Simulation summary

Crystal & Space group & System & Method & Remark & Result \\
\hline
the gas-phase ion-pair formation e⁻ + ZnH(OiPr) → Zn(OiPr)⁺ + H⁻ + e⁻ & - & - & PBE0-D3(BJ)//ωB97X-D3(BJ) & not checked against measurements & thermochemical threshold energy at 0 K 10.74 eV \\
Cl-covered Ge(001)-2×1 & - & reaction GeH2(g) + Cl* → GeH2Cl* (insertion in a surface bond) at a surface Ge atom, 2.56 nm² cell & HSE06-D3(BJ)//r²SCAN+rVV10 & not checked against measurements; a barrierless path may exist; a lower path may exist & activation barrier (from the adsorbed state) 0.02 eV; transition-state energy (relative to the separated reactants) -0.71 eV; reverse barrier 1.69 eV; overall barrier (largest rise from any state to a later one) 0.03 eV \\
gaseous SbHMe & - & name: hydrido(methyl)antimony & ωB97M-V//ωB97X-D3(BJ) & - & change in the cation's energy on relaxing from the neutral's geometry -0.03 eV; change in the anion's energy on relaxing from the neutral's geometry -0.03 eV \\
gas-phase dissociation ZnMe(nPr) → ZnMe + nPr & - & - & r²SCAN-D4//ωB97X-D3(BJ) & not checked against measurements & bond dissociation energy at 0 K 2.68 eV \\
gaseous Cu(OMe)2⁺ & - & triplet, cation of: dimethoxocopper & B2GP-PLYP-D3(BJ)//ωB97X-D3(BJ) & the singlet is spin-contaminated, so the true gap is probably about twice this; a ground state's spin is unsure & electronic energy of the singlet relative to the triplet 0.02 eV \\
H solute at the fcc Cu Σ5 (001) twist grain boundary & - & most stable interstitial site, solute coverage of 1 atom per 0.64 nm² & DFT-r2SCAN & this method missed its lab check & segregation energy from an interstitial site in bulk Cu (negative if bound) -0.13 eV \\
short-circuited NiSi2(001)/AlN(0001)/NiSi2(001) capacitor with a wurtzite film and Ni-terminated electrodes & - & 8 cation layers thick, fluorite-structure NiSi2 strained to match the film, single domain with abrupt interfaces & PBEsol on r²SCAN+rVV10 geometries & not checked against measurements; an electrode reconstructed & out-of-plane electric field in the film (negative if it opposes the polarization) -3.9 MV/cm \\
the gas-phase dissociative ionization e⁻ + SiFClBrI → SiFBrI + Cl⁺ + 2 e⁻ & - & - & PBE0-D3(BJ)//ωB97X-D3(BJ) & not checked against measurements & thermochemical threshold energy at 0 K 17.46 eV \\
free-standing 2H-MoTe2 monolayer with Ti at the Mo site & - & - & r²SCAN+rVV10 & not checked against measurements & formation energy when neutral (from hcp Ti and bcc Mo) -0.64 eV \\
amorphous InGaZnO_x (In/Ga/Zn molar ratio 3/1/1) & - & interstitial H (charge 0; as H on metal; nearest metals In at 1.9 Å, Ga at 2.0 Å, Zn at 2.4 Å, In at 3.5 Å and Zn at 3.6 Å) & HSE06 on r²SCAN geometries & not checked against measurements; a learned potential made the glass; the structure isn't a minimum in HSE06; this form is never the stable one in HSE06 & standard deviation of the whole ESR pattern from In, Ga and H hyperfine splittings 37.3 mT; standard deviation of the whole ESR pattern from In, Ga and H hyperfine splittings (without the nucleus that adds most) 13.8 mT; participation ratio of the spin (as a share of a cell of about 170 atoms) 0.023 \\
zinc-blende BN & - & B interstitial, global-minimum configuration found for each charge state & DFT-r2SCAN & not checked against measurements & lowest principal value of the elastic dipole (positive if it expands the crystal) (charge 0) 20.0 eV; middle principal value of the elastic dipole (positive if it expands the crystal) (charge 0) 28.6 eV; highest principal value of the elastic dipole (positive if it expands the crystal) (charge 0) 44.1 eV \\
the gas-phase reaction Ge(NMe2)(OH)3 → Ge(OH)3 + NMe2 & - & - & a collision-limit estimate on ωB97M-V//PBE0-D3(BJ) & not checked against measurements & log10 of an upper bound on the high-pressure rate constant in s⁻¹ (200 °C) -14.7; log10 of an upper bound on the high-pressure rate constant in s⁻¹ (300 °C) -8.7; log10 of an upper bound on the high-pressure rate constant in s⁻¹ (400 °C) -4.5 \\
interstitial La atom in amorphous hydrogenated silicon carbonitride, a-SiCN:H, containing 39 at.% H & - & q = +2, ensemble mean over amorphous models, lowest-energy site in each & DFT-r2SCAN & this method missed its lab check; the glass is a bond-switching model & distance from La to its nearest atom 2.38 Å \\
Si(OSiH3)3–CH3 + HF·H3O⁺ (aqueous Si–C cleavage, low-k OSG cluster model) & - & 1 M pre-complexed etchant, +3 explicit H2O, associative route & PBE0-D3(BJ)/SMD//B3LYP-D4 & this method missed its lab check; the change with temperature is unreliable & log10 of the Eyring rate per bond in s⁻¹ (80 °C, 1 mol/L of preassociated etchant) -14.9 \\
H/Si(001)-(2×1) surface & - & reaction GeCl2(g) + H* → GeHCl2* (insertion in a surface bond) at a surface Si atom, simulation box cross-sectional area: 2.36 nm2 & transition-state theory on rev-vdW-DF2//r²SCAN+rVV10 & not checked against measurements & log10 of the rate constant of crossing the barrier in s⁻¹ (from the adsorbed state, 800 °C) 7.0; log10 of the rate constant of crossing the barrier in s⁻¹ (from the adsorbed state, 1000 °C) 7.8 \\
bare (0001) face of ruthenium & - & reaction HfCp(NMe2)3 → Hf(C5H5)(NMe2)2* + NMe2* (HfCp(NMe2)3 = (cyclopentadienyl)tris(dimethylamido)hafnium) at a full inhibitor layer of ethanol (bound by EtOH → C2H5O* + ½ H2; 5.7 per nm²), less one molecule per cell,, 1.57 nm² of surface per supercell & optB88-vdW//r²SCAN+rVV10 & not checked against measurements; an unconfirmed saddle; the inhibitors move aside, over an unknown barrier & transition-state energy (relative to the separated reactants) 0.64 eV; activation barrier (from the adsorbed state) 1.50 eV; shift of the transition-state energy by the inhibitor (inhibited less uninhibited surface, each at its best site) 2.35 eV \\
surface reaction MoO(C2H5)F3* + H* ⟶ MoOF3* + C2H6* on the Mo(110) slab & - & - & r²SCAN+rVV10//rev-vdW-DF2 & this method puts whole depositions too far uphill & reaction energy (each species adsorbed separately) 0.29 eV \\
gaseous AsOF3⁻ & - & doublet, anion of: trifluorooxoarsenic & ωB97X-D3(BJ) & - & Hirshfeld charge on the As atom 0.39 e; Hirshfeld charge on the O atom -0.50 e; least positive Hirshfeld charge on one F atom -0.32 e; most positive Hirshfeld charge on one F atom -0.26 e; Hirshfeld spin population on the As atom 0.47; Hirshfeld spin population on the O atom 0.16 \\
a-In2O3 & - & In atom (bonded to 5 O at 2.08 to 2.23 Å), defect-free, melt-quenched sample 3 & LAK on r²SCAN geometries & such values missed their lab check, which had only other elements; a learned potential made the glass & quadrupole coupling C_Q of ¹¹⁵In -145 MHz \\
Nb & Im-3m & free-standing wire, 0.75 nm across and running along [111],, 7 atoms per period & DFT-r2SCAN & magnetic here, unlike the bulk, perhaps spuriously & largest atomic magnetic moment 0.32 μB; lowest atomic magnetic moment (negative if opposed to the largest) -0.05 μB; net sum of the atomic magnetic moments (per 7-atom cell) 1.87 μB \\
the gas-phase dissociative ionization e⁻ + Co(O)H2 → CoH2⁺ (rearranged) + O + 2 e⁻ & - & - & B2GP-PLYP-D3(BJ)//ωB97X-D3(BJ) & not checked against measurements; the double hybrid and the other functionals disagree; spin-contaminated; a species has a lower, rearranged form; the neutral has a lower form & thermochemical threshold energy at 0 K 8.99 eV \\
model native oxide of Cu: Cu2O(100), bridging OH coverage 5.6 per nm² & - & reaction [C4H9O3P]H* + MoCl5 → [C4H9O3P]MoCl4* + HCl at a full inhibitor layer of butylphosphonic acid (bound by BuPO3H2 + OH* → PC4H10O3* + H2O; 5.6 per nm²), less one molecule per cell,, 1.43 nm² of surface per supercell & rev-vdW-DF2//r²SCAN+rVV10 & not checked against measurements; from a constrained structure, not a true saddle; its electronic state is in doubt; the adsorbed precursor is ionized, so this holds only at about one per cell; the reference layer relaxed to a lower form; the true top may be higher & activation barrier (from the adsorbed state) 2.20 eV \\
Si0.5Ge0.5(100)-(2×1), with one H on each dimer atom & - & band of the skeletal bend at Mo bonded to Cl, two O and Si (mixed with the Mo-Cl stretch of Cl bonded to Mo; one mode per cell) at the reacting site after the step Si-H* + MoO2Cl2 → Si-MoO2Cl* + HCl, 1.2 nm² cell & r²SCAN+rVV10 & not checked against measurements; this method's intensities are noisy on Si and Ge, and weak ones by twofold or more; one random arrangement of the alloy; the product may have lower forms & infrared intensity (per cell, field normal to the surface) 0.1 km/mol \\
hydroxylated (0001)-oriented wurtzite ZnO surface with 5.6 × 10¹⁴ bridging OH/cm² & - & band of the antisymmetric deformation of CH3 bonded to Si (6 modes per cell) at the reacting site after the step O-H* + SiMe3(NMe2) → O-SiMe3* + HNMe2, computational cell 1.1 nm² in area & rev-vdW-DF2 & such values missed their lab check in r2SCAN+rVV10; the slab has an unscreened polarization field; the product may have lower forms & harmonic wavenumber (intensity-weighted mean) 1409 cm-1 \\